DFT results

MgPt7Ge2 (space group I4/mmm) by r²SCAN → E_form -0.51 eV per atom